Relaxed structures from a DFT study of a C vacancy near the interface of nitrided SiO2 on the polar faces of 4H-SiC

They can include metastable forms and reference structures, such as a clean host or a free molecule. Learned potentials proposed many of the starting structures, and made any amorphous part.

A periodic cell (C82H3N13O62Si122, charge +2), relaxed in r2SCAN:
282
Lattice="11.0972 0 0 -0.4268 11.089 0 -0.4669 -0.38 26.8402" pbc="T T T"
C 7.986 0.704 0.545
C 2.027 2.061 0.713
C 6.345 6.514 0.75
C 3.287 7.289 0.689
C 0.209 7.949 0.682
C 10.13 2.941 0.795
N 5.007 1.379 0.926
C 1.217 5.059 0.865
N 8.375 8.788 0.888
N 5.407 9.569 0.867
N 2.451 10.252 0.944
N 10.544 10.972 0.9
N 7.096 3.608 0.976
N 4.195 4.286 0.975
N 9.252 5.824 1.011
Si 7.105 10.011 1.241
Si 1.577 0.327 1.347
Si 9.729 1.138 1.298
Si 6.684 1.903 1.342
Si 3.757 2.59 1.35
Si 5.03 7.853 1.262
Si 1.995 8.552 1.319
Si 10.047 9.29 1.283
Si 4.141 10.76 1.348
Si 0.764 3.332 1.417
Si 8.779 4.135 1.423
Si 5.844 4.779 1.427
Si 2.946 5.516 1.417
Si 8.051 7.077 1.394
Si -0.156 6.25 1.457
C 1.579 0.38 3.249
C 9.685 1.135 3.214
C 6.712 1.858 3.244
C 4.996 7.773 3.193
C 1.994 8.498 3.228
C 10.126 9.24 3.209
C 7.131 10.029 3.184
C 4.144 10.735 3.248
C 3.715 2.594 3.258
C 0.747 3.335 3.294
C 8.833 4.088 3.3
C 5.858 4.829 3.302
C 2.884 5.565 3.295
C -0.118 6.288 3.318
C 7.982 7.058 3.278
Si 6.701 8.298 3.847
Si 3.714 9.005 3.842
Si 8.839 10.488 3.834
Si 6.28 0.142 3.862
Si 3.289 0.873 3.872
Si 0.3 1.607 3.871
Si 8.409 2.354 3.881
Si 5.428 3.091 3.889
Si 2.455 3.83 3.902
Si 10.548 4.561 3.914
Si 7.559 5.329 3.912
Si 4.586 6.064 3.893
Si 1.592 6.786 3.893
Si 9.691 7.539 3.895
Si 0.721 9.739 3.855
C 6.282 0.14 5.781
C 3.292 0.877 5.784
C 0.3 1.61 5.78
C 8.415 2.352 5.786
C 5.435 3.095 5.789
C 2.449 3.836 5.798
C 10.551 4.569 5.804
C 7.56 5.325 5.803
C 4.582 6.064 5.792
C 1.589 6.79 5.8
C 9.69 7.538 5.792
C 6.697 8.283 5.768
C 3.715 9.004 5.768
C 0.727 9.738 5.771
C 8.837 10.481 5.754
Si 1.581 0.375 6.357
Si 9.689 1.11 6.384
Si 6.711 1.865 6.404
Si 3.731 2.608 6.397
Si 0.739 3.339 6.399
Si 8.835 4.086 6.398
Si 5.856 4.826 6.41
Si 2.881 5.564 6.403
Si -0.13 6.304 6.4
Si 7.98 7.049 6.407
Si 5.001 7.781 6.401
Si 2.009 8.513 6.377
Si 10.114 9.257 6.396
Si 7.132 9.997 6.393
Si 4.147 10.733 6.365
C 1.584 0.373 8.286
C 9.695 1.104 8.277
C 6.71 1.864 8.308
C 3.735 2.609 8.291
C 0.74 3.337 8.296
C 8.831 4.09 8.282
C 5.851 4.824 8.31
C 2.879 5.567 8.296
C -0.13 6.311 8.289
C 7.983 7.047 8.312
C 4.995 7.779 8.308
C 2.006 8.508 8.33
C 10.119 9.262 8.306
C 7.128 9.996 8.301
C 4.154 10.735 8.312
Si 2.441 10.24 8.754
Si -0.123 -0.109 8.926
Si 7.989 0.63 8.928
Si 5.004 1.386 8.926
Si 2.042 2.094 8.882
Si 10.094 2.84 8.864
Si 7.134 3.598 8.932
Si 4.15 4.335 8.942
Si 1.166 5.098 8.886
Si 9.268 5.806 8.929
Si 6.277 6.546 8.94
Si 3.301 7.275 8.943
Si 0.279 8.021 8.938
Si 8.409 8.771 8.934
Si 5.431 9.487 8.932
C 10.087 2.836 10.72
C -0.087 -0.108 10.842
C 7.993 0.633 10.834
C 4.982 1.371 10.829
C 2.061 2.055 10.755
C 7.136 3.6 10.833
C 1.168 5.107 10.756
C 9.273 5.807 10.839
C 6.273 6.55 10.843
C 8.408 8.783 10.836
C 5.391 9.484 10.841
C 4.148 4.338 10.86
C 3.283 7.29 10.859
C 0.277 8.033 10.855
Si 0.722 3.34 11.163
Si 8.864 4.068 11.449
Si 7.988 7.049 11.449
Si 9.707 1.156 11.453
Si 6.714 1.882 11.454
Si 3.709 2.617 11.483
Si 5.868 4.827 11.492
Si 2.839 5.53 11.509
Si -0.127 6.26 11.507
Si 4.994 7.747 11.513
Si 1.949 8.375 11.546
Si 10.104 9.281 11.497
Si 7.124 10.008 11.47
Si 4.218 10.761 11.5
Si 1.523 0.474 11.576
C 0.734 3.33 12.887
C 9.724 1.171 13.346
C 6.681 1.887 13.316
C 7.995 7.061 13.31
C 7.102 10.011 13.349
C 3.688 2.617 13.382
C 8.9 4.052 13.368
C 5.904 4.835 13.403
C 2.824 5.507 13.438
C 4.966 7.725 13.425
C 1.966 8.501 13.376
C 10.107 9.315 13.395
C 4.119 10.714 13.352
C 1.595 0.413 13.506
C -0.128 6.256 13.453
Si 0.342 1.853 13.922
Si 8.402 2.363 13.947
Si 2.212 3.739 13.909
Si -0.38 4.386 13.921
Si 7.661 5.335 13.945
Si 3.687 8.979 13.946
Si 6.263 0.171 13.966
Si 3.336 0.904 14.029
Si 5.426 3.136 14.016
Si 9.668 7.585 13.981
Si 6.699 8.264 13.992
Si 8.796 10.555 13.966
Si 4.554 5.961 14.079
Si 1.561 6.717 14.118
Si 0.702 9.74 14.097
C 0.738 3.303 15.213
H 6.703 8.264 15.471
O 3.637 0.969 15.641
O 8.385 2.187 15.579
O 7.955 5.459 15.551
O 3.473 8.958 15.557
O 8.545 10.739 15.592
N 6.292 0.412 15.698
O 4.545 5.679 15.709
N 9.496 7.787 15.682
N 5.375 3.108 15.765
N 0.732 9.433 15.825
N 1.638 6.806 15.875
Si 7.917 0.753 16.224
Si 5.054 1.472 16.322
H 0.722 3.269 16.302
Si 2.132 8.449 16.327
Si 8.985 6.327 16.456
O 10.366 5.455 16.691
Si -0.633 8.788 16.722
Si 5.014 4.503 16.763
Si 0.612 6.26 17.204
O 6.133 5.184 17.718
O 0.035 7.696 17.726
O 7.897 0.867 17.794
O 3.914 3.933 17.843
O 8.225 6.783 17.77
O 2.6 8.434 17.841
O 9.756 9.708 17.836
O 4.9 1.522 17.928
O 1.164 5.659 18.615
Si 6.877 6.358 18.552
O 5.956 7.681 18.703
O 0.285 0.655 18.835
Si 3.994 2.598 18.784
O 2.513 1.996 18.983
Si 10.012 10.48 19.239
Si 7.614 0.387 19.312
O 6.021 10.343 19.345
Si 2.471 8.861 19.389
O 2.079 10.428 19.382
Si 1.722 0.745 19.591
O 9.002 -0.241 19.802
Si 5.537 8.837 19.767
O 7.442 5.806 19.948
Si 0.687 6.372 20.047
O 3.947 8.772 20.018
O 10.147 6.213 20.117
O 1.428 7.836 20.097
O 7.413 1.744 20.155
O 4.638 2.822 20.232
O -0.373 9.806 20.565
Si 8.813 5.521 20.769
O 8.934 3.896 20.883
O 1.414 0.861 21.188
O 6.236 8.44 21.159
Si 7.926 2.714 21.364
O 1.204 5.643 21.398
Si 5.135 2.622 21.759
Si 0.21 10.665 21.843
O 6.554 3.388 21.927
O 5.437 1.074 22.157
O 8.581 6.156 22.226
O 7.586 10.432 22.164
O 8.662 1.836 22.512
Si 6.605 9.207 22.519
O 10.524 0.028 22.785
O 3.985 3.123 22.76
O 1.266 9.893 22.801
Si 8.971 0.323 23.007
Si 1.303 5.779 23.003
O 5.302 9.806 23.257
O 2.363 6.917 23.443
Si 5.274 0.236 23.533
Si 7.731 6.619 23.499
O 7.341 8.173 23.474
O 1.831 4.371 23.566
O 6.397 5.713 23.663
O -0.091 6.134 23.731
O 3.713 0.226 23.872
Si 3.189 3.662 24.046
Si 2.037 10.351 24.159
O 8.622 0.009 24.577
O 4.596 7.319 24.727
O 6.132 0.868 24.78
O 4.204 4.68 24.792
Si 5.302 5.86 24.829
O 8.636 6.53 24.817
Si 2.997 7.523 24.79
O 2.574 9.056 24.942
O 1.504 0.124 25.131
O 2.655 2.532 25.079
Si 10.129 6.052 25.086
O -0.055 2.155 25.206
O 8.265 2.372 25.352
Si 7.596 0.869 25.502
O 9.99 4.471 25.466
Si 1.424 1.65 25.669
Si 9.734 2.912 25.808
O 2.517 6.697 26.119
O -0.285 7.143 26.119
O 6.146 5.849 26.208
H 0.793 4.684 26.614

A periodic cell (C82H3N13O62Si122, charge +3, net moment 1 μB), relaxed in r2SCAN:
282
Lattice="11.0972 0 0 -0.4268 11.089 0 -0.4669 -0.38 26.8402" pbc="T T T"
C 7.983 0.702 0.539
C 3.266 7.253 0.646
C 2.022 2.056 0.71
C 6.321 6.506 0.737
C 0.228 7.917 0.651
C 10.124 2.938 0.79
N 5.004 1.377 0.923
C 1.207 5.042 0.859
N 8.384 8.785 0.889
N 5.404 9.572 0.864
N 2.454 10.258 0.941
N 10.544 10.969 0.899
N 7.089 3.606 0.97
N 4.186 4.274 0.972
N 9.24 5.823 1.007
Si 7.109 10.02 1.238
Si 1.574 0.335 1.349
Si 9.72 1.14 1.294
Si 6.681 1.9 1.341
Si 5.034 7.879 1.28
Si 1.999 8.588 1.333
Si 10.048 9.303 1.288
Si 3.75 2.579 1.352
Si 0.756 3.318 1.418
Si 8.771 4.127 1.422
Si 5.832 4.763 1.431
Si 2.934 5.483 1.422
Si 8.051 7.081 1.402
Si 4.144 10.771 1.354
Si -0.164 6.226 1.459
C 1.578 0.375 3.247
C 9.684 1.129 3.208
C 6.71 1.854 3.239
C 4.986 7.768 3.185
C 1.999 8.489 3.215
C 10.131 9.229 3.203
C 7.129 10.024 3.178
C 4.143 10.733 3.247
C 3.711 2.588 3.256
C 0.743 3.328 3.291
C 8.829 4.083 3.295
C 5.852 4.824 3.298
C 2.879 5.557 3.289
C -0.122 6.281 3.311
C 7.973 7.052 3.276
Si 8.835 10.487 3.834
Si 6.279 0.141 3.867
Si 3.287 0.871 3.881
Si 0.297 1.602 3.876
Si 8.405 2.35 3.882
Si 5.424 3.084 3.892
Si 2.45 3.82 3.907
Si 10.544 4.552 3.916
Si 7.553 5.32 3.915
Si 4.58 6.054 3.896
Si 1.589 6.776 3.895
Si 9.688 7.53 3.898
Si 6.701 8.298 3.852
Si 3.715 9.011 3.855
Si 0.72 9.742 3.861
C 8.836 10.474 5.748
C 6.279 0.135 5.779
C 3.29 0.871 5.784
C 0.299 1.603 5.779
C 8.413 2.345 5.782
C 5.432 3.089 5.787
C 2.446 3.83 5.795
C 10.549 4.563 5.8
C 7.556 5.318 5.799
C 4.579 6.059 5.787
C 1.586 6.786 5.795
C 9.686 7.531 5.788
C 6.692 8.277 5.765
C 3.711 9 5.768
C 0.726 9.73 5.767
Si 1.581 0.369 6.368
Si 9.688 1.105 6.387
Si 6.709 1.859 6.408
Si 3.729 2.602 6.402
Si 0.736 3.333 6.403
Si 8.832 4.079 6.401
Si 5.852 4.819 6.414
Si 2.877 5.557 6.407
Si -0.132 6.296 6.402
Si 7.976 7.041 6.41
Si 4.997 7.774 6.406
Si 2.007 8.507 6.389
Si 10.111 9.25 6.399
Si 7.129 9.991 6.396
Si 4.145 10.728 6.377
C 1.583 0.365 8.286
C 9.692 1.097 8.274
C 6.708 1.859 8.305
C 3.732 2.603 8.29
C 0.737 3.331 8.293
C 8.828 4.084 8.279
C 5.848 4.818 8.308
C 2.877 5.561 8.293
C -0.133 6.305 8.286
C 7.98 7.04 8.309
C 4.992 7.773 8.306
C 2.004 8.503 8.329
C 10.117 9.256 8.303
C 7.126 9.99 8.298
C 4.151 10.728 8.312
Si 2.44 10.233 8.787
Si -0.125 -0.115 8.928
Si 7.987 0.624 8.93
Si 5.003 1.38 8.929
Si 2.039 2.087 8.884
Si 10.091 2.834 8.866
Si 7.132 3.592 8.934
Si 4.147 4.329 8.945
Si 1.163 5.091 8.888
Si 9.265 5.8 8.931
Si 6.275 6.54 8.942
Si 3.298 7.268 8.946
Si 0.278 8.014 8.94
Si 8.407 8.764 8.936
Si 5.429 9.482 8.934
C 10.084 2.83 10.719
C -0.091 -0.114 10.84
C 7.99 0.626 10.832
C 4.981 1.366 10.827
C 2.058 2.051 10.753
C 7.134 3.595 10.832
C 1.165 5.101 10.754
C 9.27 5.8 10.837
C 6.271 6.543 10.841
C 8.407 8.776 10.834
C 5.391 9.477 10.839
C 4.146 4.331 10.858
C 3.282 7.282 10.857
C 0.274 8.025 10.852
Si 0.719 3.335 11.164
Si 9.703 1.15 11.455
Si 6.713 1.877 11.456
Si 3.708 2.611 11.486
Si 8.861 4.062 11.452
Si 5.866 4.821 11.494
Si 2.837 5.522 11.511
Si -0.13 6.253 11.509
Si 7.985 7.043 11.451
Si 4.993 7.74 11.515
Si 1.945 8.361 11.546
Si 10.102 9.274 11.5
Si 7.124 10.001 11.472
Si 4.225 10.758 11.5
Si 1.512 0.476 11.578
C 0.732 3.324 12.888
C 9.721 1.165 13.346
C 6.679 1.881 13.316
C 7.993 7.055 13.31
C 7.101 10.004 13.349
C 4.117 10.708 13.348
C 3.687 2.611 13.381
C 8.898 4.046 13.368
C 5.902 4.829 13.402
C 2.822 5.501 13.438
C 4.965 7.718 13.424
C 1.964 8.496 13.373
C 10.104 9.308 13.394
C 1.593 0.406 13.503
C -0.13 6.25 13.452
Si 0.339 1.847 13.923
Si 8.4 2.357 13.949
Si 2.21 3.732 13.911
Si -0.383 4.38 13.923
Si 7.659 5.329 13.946
Si 3.686 8.973 13.945
Si 6.262 0.165 13.967
Si 3.334 0.898 14.029
Si 5.424 3.13 14.018
Si 9.665 7.579 13.982
Si 6.698 8.257 13.994
Si 8.794 10.549 13.968
Si 4.553 5.955 14.081
Si 1.56 6.71 14.118
Si 0.699 9.733 14.097
C 0.737 3.296 15.214
H 6.7 8.257 15.472
O 3.636 0.962 15.64
O 8.383 2.181 15.579
O 7.952 5.451 15.551
O 3.471 8.954 15.554
O 8.544 10.733 15.593
N 6.291 0.405 15.698
O 4.548 5.674 15.71
N 9.493 7.779 15.682
N 5.373 3.102 15.766
N 0.729 9.426 15.824
N 1.64 6.801 15.872
Si 7.916 0.747 16.226
Si 5.052 1.466 16.323
H 0.721 3.26 16.302
Si 2.131 8.445 16.326
Si 8.985 6.317 16.456
O 10.368 5.446 16.682
Si -0.635 8.78 16.722
Si 5.014 4.498 16.766
Si 0.613 6.253 17.196
O 6.133 5.176 17.724
O 0.035 7.687 17.725
O 7.897 0.861 17.795
O 3.913 3.928 17.843
O 8.233 6.766 17.776
O 2.6 8.431 17.839
O 9.751 9.698 17.836
O 4.899 1.516 17.929
O 1.165 5.65 18.608
Si 6.88 6.35 18.555
O 5.963 7.676 18.703
O 0.288 0.643 18.835
Si 3.993 2.593 18.783
O 2.514 1.991 18.992
Si 10.011 10.472 19.236
Si 7.617 0.381 19.313
Si 2.475 8.854 19.388
O 6.024 10.338 19.352
O 2.082 10.421 19.391
Si 1.723 0.737 19.592
O 9.005 -0.242 19.808
Si 5.539 8.83 19.765
O 7.442 5.809 19.959
Si 0.691 6.366 20.034
O 3.951 8.762 20.019
O 10.152 6.21 20.123
O 1.434 7.826 20.099
O 7.415 1.738 20.16
O 4.641 2.822 20.232
O -0.375 9.792 20.563
Si 8.816 5.52 20.768
O 8.937 3.895 20.889
O 1.41 0.851 21.192
O 6.234 8.431 21.162
Si 7.932 2.709 21.363
O 1.212 5.628 21.386
Si 5.141 2.613 21.753
Si 0.206 10.651 21.835
O 6.56 3.375 21.938
O 5.425 1.062 22.153
O 8.597 6.151 22.236
O 7.572 10.438 22.169
O 8.675 1.834 22.514
Si 6.598 9.206 22.515
O 10.523 0.004 22.79
O 3.998 3.118 22.767
O 1.263 9.881 22.803
Si 8.974 0.319 23.002
Si 1.317 5.765 22.982
O 5.294 9.795 23.264
O 2.375 6.91 23.429
Si 5.268 0.228 23.529
Si 7.745 6.631 23.496
O 7.339 8.178 23.478
O 1.843 4.37 23.573
O 6.418 5.715 23.678
O -0.067 6.136 23.731
O 3.711 0.215 23.888
Si 3.198 3.653 24.046
Si 2.025 10.35 24.156
O 8.627 0.012 24.578
O 6.127 0.865 24.777
O 4.207 4.678 24.803
Si 5.308 5.852 24.823
O 8.657 6.56 24.822
O 4.591 7.311 24.75
Si 2.999 7.535 24.76
O 2.548 9.047 24.954
O 1.496 0.12 25.134
O 2.658 2.53 25.085
Si 10.138 6.041 25.063
O -0.054 2.162 25.203
O 8.257 2.378 25.35
Si 7.593 0.87 25.488
O 9.987 4.474 25.468
Si 1.423 1.648 25.663
Si 9.729 2.908 25.801
O 2.524 6.688 26.121
O -0.255 7.162 26.111
O 6.142 5.865 26.217
H 0.786 4.658 26.608

A periodic cell (C82H3N13O62Si122, charge +4), relaxed in r2SCAN:
282
Lattice="11.0972 0 0 -0.4268 11.089 0 -0.4669 -0.38 26.8402" pbc="T T T"
C 7.981 0.706 0.534
C 3.258 7.246 0.627
C 0.236 7.908 0.634
C 2.019 2.059 0.707
C 6.314 6.505 0.728
C 10.121 2.941 0.784
N 5.002 1.38 0.921
C 1.205 5.04 0.854
N 8.387 8.787 0.891
N 5.404 9.578 0.862
N 2.454 10.265 0.94
N 10.542 10.973 0.899
N 7.085 3.609 0.966
N 4.181 4.273 0.97
N 9.235 5.826 1.004
Si 7.108 10.028 1.228
Si 1.573 0.343 1.344
Si 9.714 1.147 1.285
Si 6.679 1.901 1.333
Si 3.746 2.579 1.346
Si 5.033 7.89 1.275
Si 2.002 8.603 1.329
Si 10.046 9.314 1.285
Si 4.144 10.778 1.349
Si 0.753 3.316 1.412
Si 8.767 4.127 1.415
Si 5.825 4.761 1.426
Si 2.929 5.478 1.418
Si 8.053 7.085 1.399
Si -0.166 6.22 1.453
C 1.579 0.376 3.245
C 9.686 1.129 3.203
C 6.709 1.855 3.235
C 4.982 7.767 3.177
C 2 8.487 3.205
C 10.134 9.226 3.2
C 7.128 10.024 3.172
C 4.143 10.735 3.244
C 3.71 2.588 3.253
C 0.741 3.328 3.287
C 8.827 4.084 3.289
C 5.849 4.823 3.294
C 2.876 5.556 3.286
C -0.124 6.281 3.306
C 7.967 7.052 3.272
Si 8.83 10.494 3.832
Si 6.277 0.146 3.867
Si 3.286 0.874 3.883
Si 0.295 1.606 3.876
Si 8.402 2.353 3.88
Si 5.421 3.085 3.892
Si 2.447 3.82 3.906
Si 10.541 4.551 3.914
Si 7.549 5.319 3.913
Si 4.576 6.054 3.895
Si 1.586 6.776 3.894
Si 9.687 7.529 3.897
Si 6.7 8.302 3.853
Si 3.714 9.018 3.859
Si 0.719 9.749 3.864
C 8.836 10.472 5.743
C 6.279 0.134 5.776
C 3.29 0.87 5.784
C 0.3 1.6 5.776
C 8.413 2.344 5.777
C 5.431 3.088 5.784
C 2.446 3.829 5.793
C 10.548 4.562 5.796
C 7.554 5.317 5.795
C 4.577 6.058 5.784
C 1.585 6.786 5.791
C 9.684 7.53 5.784
C 6.69 8.277 5.762
C 3.71 9 5.766
C 0.727 9.728 5.766
Si 1.584 0.368 6.375
Si 9.689 1.104 6.388
Si 6.709 1.857 6.41
Si 3.73 2.6 6.405
Si 0.738 3.331 6.404
Si 8.833 4.077 6.402
Si 5.852 4.816 6.416
Si 2.877 5.554 6.408
Si -0.131 6.292 6.404
Si 7.976 7.037 6.412
Si 4.996 7.771 6.41
Si 2.008 8.503 6.397
Si 10.112 9.247 6.402
Si 7.129 9.989 6.398
Si 4.145 10.726 6.385
C 1.583 0.363 8.288
C 9.691 1.096 8.272
C 6.707 1.858 8.303
C 3.732 2.602 8.29
C 0.736 3.33 8.29
C 8.827 4.083 8.276
C 5.846 4.817 8.306
C 2.876 5.559 8.291
C -0.134 6.304 8.283
C 7.978 7.04 8.306
C 4.991 7.772 8.305
C 2.004 8.502 8.33
C 10.117 9.255 8.302
C 7.126 9.989 8.296
C 4.15 10.727 8.313
Si 2.44 10.232 8.813
Si -0.124 -0.115 8.932
Si 7.987 0.623 8.932
Si 5.002 1.377 8.932
Si 2.038 2.086 8.887
Si 10.091 2.833 8.867
Si 7.132 3.591 8.936
Si 4.147 4.327 8.949
Si 1.164 5.09 8.89
Si 9.266 5.798 8.933
Si 6.274 6.537 8.945
Si 3.296 7.266 8.95
Si 0.279 8.012 8.944
Si 8.408 8.763 8.939
Si 5.429 9.48 8.938
C 10.084 2.829 10.717
C -0.092 -0.114 10.841
C 7.989 0.626 10.831
C 4.981 1.366 10.827
C 2.058 2.051 10.754
C 7.134 3.594 10.831
C 1.165 5.101 10.753
C 9.27 5.799 10.835
C 6.271 6.542 10.84
C 8.408 8.776 10.833
C 5.394 9.475 10.839
C 4.146 4.33 10.858
C 3.282 7.278 10.857
C 0.273 8.024 10.852
Si 0.717 3.337 11.167
Si 9.701 1.15 11.458
Si 6.712 1.876 11.46
Si 3.707 2.611 11.49
Si 8.86 4.061 11.455
Si 5.865 4.819 11.497
Si 2.837 5.52 11.515
Si -0.131 6.252 11.513
Si 7.985 7.042 11.454
Si 4.993 7.739 11.519
Si 1.944 8.353 11.549
Si 10.102 9.274 11.504
Si 7.125 9.999 11.475
Si 4.232 10.758 11.502
Si 1.505 0.482 11.584
C 0.733 3.322 12.889
C 9.722 1.165 13.346
C 6.679 1.881 13.316
C 7.993 7.054 13.31
C 7.102 10.004 13.349
C 4.117 10.707 13.347
C 3.687 2.61 13.382
C 8.899 4.044 13.368
C 5.903 4.827 13.401
C 2.823 5.498 13.438
C 4.966 7.717 13.424
C 1.965 8.495 13.371
C 10.105 9.308 13.395
C 1.593 0.405 13.504
C -0.13 6.248 13.452
Si 0.338 1.846 13.927
Si 2.21 3.731 13.915
Si -0.382 4.38 13.928
Si 7.658 5.328 13.949
Si 3.686 8.972 13.947
Si 6.262 0.164 13.973
Si 3.334 0.897 14.032
Si 8.399 2.356 13.954
Si 5.423 3.129 14.024
Si 9.665 7.579 13.987
Si 6.697 8.257 13.998
Si 8.794 10.548 13.972
Si 4.552 5.954 14.086
Si 1.56 6.71 14.121
Si 0.699 9.732 14.101
C 0.737 3.294 15.216
H 6.699 8.257 15.476
O 3.637 0.961 15.64
O 8.384 2.18 15.581
O 7.953 5.45 15.551
O 3.471 8.956 15.554
O 8.543 10.733 15.594
N 6.291 0.406 15.7
O 4.548 5.672 15.71
N 9.491 7.779 15.683
N 5.374 3.102 15.768
N 0.729 9.423 15.824
N 1.643 6.801 15.87
Si 7.917 0.747 16.232
Si 5.052 1.466 16.329
H 0.721 3.258 16.304
Si 2.132 8.445 16.331
Si 8.987 6.314 16.459
O 10.372 5.444 16.672
Si -0.637 8.779 16.726
Si 5.016 4.498 16.772
Si 0.615 6.25 17.196
O 6.136 5.178 17.726
O 0.037 7.683 17.723
O 7.897 0.862 17.8
O 3.912 3.927 17.844
O 8.238 6.76 17.78
O 2.603 8.428 17.842
O 9.748 9.696 17.837
O 4.899 1.517 17.932
O 1.167 5.646 18.605
Si 6.882 6.35 18.559
O 5.968 7.679 18.702
O 0.29 0.639 18.836
Si 3.991 2.594 18.786
O 2.514 1.99 18.993
Si 10.011 10.47 19.238
Si 7.617 0.382 19.318
Si 2.478 8.853 19.391
O 6.024 10.339 19.355
O 2.084 10.418 19.392
Si 1.725 0.734 19.593
O 9.006 -0.243 19.812
Si 5.542 8.831 19.765
O 7.443 5.812 19.966
Si 0.694 6.363 20.031
O 3.954 8.759 20.021
O 10.157 6.209 20.124
O 1.437 7.822 20.1
O 7.416 1.738 20.166
O 4.64 2.827 20.234
O -0.376 9.787 20.563
Si 8.82 5.521 20.769
O 8.94 3.898 20.895
O 1.413 0.846 21.193
O 6.237 8.43 21.163
Si 7.934 2.711 21.366
O 1.219 5.619 21.381
Si 5.143 2.615 21.751
Si 0.207 10.647 21.833
O 6.562 3.374 21.944
O 5.418 1.061 22.152
O 8.605 6.156 22.239
O 7.567 10.443 22.175
O 8.678 1.838 22.52
Si 6.596 9.209 22.513
O 10.526 0.002 22.791
O 4.003 3.122 22.771
O 1.261 9.876 22.805
Si 8.978 0.322 22.999
Si 1.327 5.762 22.972
O 5.289 9.793 23.265
O 2.388 6.906 23.419
Si 5.264 0.227 23.525
Si 7.749 6.641 23.492
O 7.335 8.184 23.484
O 1.845 4.373 23.582
O 6.425 5.717 23.682
O -0.053 6.144 23.728
O 3.709 0.212 23.898
Si 3.202 3.653 24.046
Si 2.021 10.349 24.155
O 8.634 0.02 24.581
Si 3.001 7.539 24.747
O 6.125 0.866 24.775
O 4.21 4.679 24.811
Si 5.31 5.852 24.817
O 8.664 6.571 24.823
O 4.592 7.311 24.767
Si 10.141 6.04 25.046
O 2.537 9.043 24.961
O 1.493 0.118 25.139
O 2.661 2.532 25.09
O -0.054 2.166 25.201
O 8.251 2.388 25.35
Si 7.591 0.876 25.475
O 9.99 4.481 25.468
Si 1.423 1.649 25.654
Si 9.727 2.912 25.791
O 2.519 6.684 26.117
O -0.249 7.174 26.107
O 6.144 5.873 26.219
H 0.785 4.653 26.603
